Formula; Space group; Theory; Result
Y2ZnGa3; Fmmm; r2SCAN meta-GGA; "Zn-site Vzz 5.50 ×10²¹ V/m²; electric field gradient asymmetry η at the zinc nucleus 0.03; magnitude of CQ(Zn) 16.2 MHz; highest Zn NQR frequency 4.86 MHz"
La2Co3RuSi4; P-4m2; r2SCAN meta-GGA; "elastic constant C11 246 GPa; elastic constant C12 76.1 GPa; elastic constant C13 76.6 GPa; elastic constant C33 137 GPa; elastic constant C44 89.6 GPa; elastic constant C66 89.4 GPa"
RbC2N2I3; Pmmn; r2SCAN+rVV10; VB1–VB2 splitting 0.00 eV
Zn4Pt3PdBa2; P-4m2; r2SCAN meta-GGA; electronic density of states N(EF) with SO coupling 0.30 per eV per atom
Al7U4Si5; I4/mmm; r2SCAN meta-GGA; "unscreened free-carrier plasma energy ħω_p 2.24 eV; minimum unscreened plasma energy over polarizations 2.18 eV; lowest plasmon frequency 16.68 eV; quasi-static Q_LSPR (−ε1/ε2) at 633 nm 0.16; total solar absorptance of an opaque surface 38 %; luminous transmittance T_lum for a 10 nm thin film 22 %"
Rb3ScCr2Se6; C2/m; r2SCAN+rVV10; V/N 25.3 Å3/atom
Ni2ZrSb; P63/mmc; r2SCAN meta-GGA; "Ni-site Vzz -2.65 ×10²¹ V/m²; electric field gradient asymmetry η at the nickel nucleus 0.00; magnitude of CQ(Ni) 10.4 MHz; highest Ni NQR frequency 5.19 MHz; Zr-site Vzz -2.05 ×10²¹ V/m²; electric field gradient asymmetry η at the zirconium nucleus 0.00"
Pd4GaBi; Pmna; r2SCAN meta-GGA; "ε2 at 0.5 eV excluding the intraband (Drude) term 87; ε2 at 0.75 eV excluding the intraband (Drude) term 72; ε2 at 1 eV excluding the intraband (Drude) term 45; ε2 at 1.25 eV excluding the intraband (Drude) term 30; ε2 at 1.5 eV excluding the intraband (Drude) term 22; ε2 at 2 eV excluding the intraband (Drude) term 18"
Ce2SrS4; I-42d; r2SCAN meta-GGA; "electron effective mass mn* (density of states) 31 m0; effective conduction band density of states (300 K) 4.2e+21 cm⁻³; separation between the lowest conduction band and the next one of the same spin 0.00 eV; valence band DOS mass 29 m0; NV (300 K) 4e+21 cm⁻³; valence-band separation Ev1 − Ev2 within the VBM spin channel 0.00 eV"
SnZr2Th; Cmcm; r2SCAN meta-GGA; "electron occupation of the 5s subshell per tin atom 1.3; centroid of the occupied Sn 5s PDOS (EF = 0) -7.40 eV; electron occupation of the 5p subshell per tin atom 3.0; centroid of the occupied Sn 5p PDOS (EF = 0) -2.07 eV"
Co5Fe2SiB2; P4/mbm; r2SCAN meta-GGA; "resistivity–mean free path product along the worst axis 36.6 ×10⁻¹⁶ Ω m²; transport spin polarization 92 %"
BaZnZr2N4; Cmcm; r2SCAN meta-GGA; "NN Zn–N separation 1.97 angstrom; NN Zr–N separation 2.12 angstrom; NN Ba–N separation 2.66 angstrom"
TaMnCuO6; P42nm; r2SCAN+U; "average Bader charge of Cu 1.50 e; average Bader charge of Mn 2.07 e; average Bader charge of Ta 3.05 e; average Bader charge of O -1.10 e"
MnMgP2O7; P21/c; HSE06 hybrid DFT; calculated energy band gap 5.57 eV
Y4Hf3O12; P-1; r2SCAN meta-GGA; cohesive energy Ec including the spin-orbit interaction 7.47 eV per atom
BiRuLa3; Pnma; r2SCAN+rVV10; resistivity–mean free path product along the worst axis 126 ×10⁻¹⁶ Ω m²
CeCsSeS; P-6m2; r2SCAN+rVV10; "mean energy of the filled selenium 4p states measured from the valence band edge -2.57 eV; electron occupation of the 3p subshell per sulfur atom 4.9; mean energy of the filled sulfur 3p states measured from the valence band edge -3.00 eV"
MnYNa2Se4; P2/m; r2SCAN meta-GGA; "4d-projected local density of states at the Fermi level per eV per yttrium atom 0.039; 3d-projected local density of states at the Fermi level per eV per manganese atom 0.39; 4p-projected local density of states at the Fermi level per eV per selenium atom 0.32"
Na3Ca2EuBiSb2; Amm2; HSE06 hybrid DFT; calculated lowest direct bandgap 1.09 eV
Ag3CuSc4; P4/mmm; r2SCAN meta-GGA; "unscreened free-carrier plasma energy ħω_p 4.96 eV; minimum unscreened plasma energy over polarizations 4.86 eV; lowest plasmon frequency 11.40 eV; quasi-static Q_LSPR (−ε1/ε2) at 633 nm 0.36; total solar absorptance of an opaque surface 41 %; luminous transmittance T_lum for a 10 nm thin film 53 %"
Sn4Cs3Br12; Im-3m; r2SCAN+rVV10; V/N 38.7 Å3/atom
C19H11NO3; P-1; r2SCAN+rVV10; V/N 9.5 Å3/atom
IrPdAgF6; P42nm; r2SCAN meta-GGA; avg. spin mag. moment per Pd (own + induced) 2 μB
Ir2Rh5Cr; I4/mmm; r2SCAN meta-GGA; magnetic moment 0.20 μB per atom